{"formula": "ordered W0.25Mo0.75(110)", "sg": "P4/mmm", "case": "slab thickness = 4.4 Å", "xc": "PET-OMat-S (machine-learned potential)", "surface energy per unit area [J/m2]": 2.75}
{"formula": "Ni2Cu3(110)", "sg": "I4/mmm", "case": "slab thickness = 5.3 Å", "xc": "r2SCAN meta-GGA", "remark": "doubtful: it includes the strain energy of another functional's geometry", "surface energy per unit area [J/m2]": 2.07}
{"formula": "scheelite-type yttrium orthovanadate(001)", "case": "slab thickness = 5.7 Å", "xc": "DFT (PBE)", "surface energy per unit area [J/m2]": 0.58}
{"formula": "CoAuSi2", "sg": "Pmn21", "case": "(100) surface, 5.3 Å film", "xc": "PET-OMat-S (machine-learned potential)", "surface energy per unit area [J/m2]": 1.18}
{"formula": "NbNiAl2(100)", "sg": "I-4m2", "case": "slab thickness = 3.8 Å", "xc": "r2SCAN meta-GGA", "remark": "doubtful: it includes the strain energy of another functional's geometry", "surface energy per unit area [J/m2]": 1.82}
{"formula": "Ti2Pd3(001)", "sg": "Cmcm", "case": "slab thickness = 9.1 Å", "xc": "r2SCAN meta-GGA", "remark": "doubtful: it includes the strain energy of another functional's geometry", "surface energy per unit area [J/m2]": 1.67}
{"formula": "SnGe2S3", "sg": "P3m1", "case": "(11-20) surface, 5.8 Å film", "xc": "DFT (PBE)", "remark": "doubtful: it includes the strain energy of another functional's geometry", "surface energy per unit area [J/m2]": 0.27}
{"formula": "magnesium sulfide(10-10)", "sg": "P6_3mc", "case": "slab thickness = 3.4 Å", "xc": "PET-OMat-S (machine-learned potential)", "surface energy per unit area [J/m2]": 0.40}
{"formula": "Cd2Hg3Se2Te3(010)", "sg": "Cm", "case": "slab thickness = 9.2 Å", "xc": "r2SCAN meta-GGA", "surface energy per unit area [J/m2]": 0.20}
{"formula": "B2 nickel monoaluminide(110)", "case": "slab thickness = 10.2 Å", "xc": "DFT (PBEsol)", "remark": "doubtful: it includes the strain energy of another functional's geometry", "surface energy per unit area [J/m2]": 1.85}
{"formula": "AlB3N2P2(010)", "sg": "Cm", "case": "slab thickness = 7.6 Å", "xc": "MACE-MPA-0 (machine-learned potential)", "surface energy per unit area [J/m2]": 0.66}
{"formula": "Mg5Pb", "sg": "P-62m", "case": "(10-10) surface, 14.5 Å film", "xc": "DFT-LDA", "remark": "doubtful: it includes the strain energy of another functional's geometry", "surface energy per unit area [J/m2]": 0.81}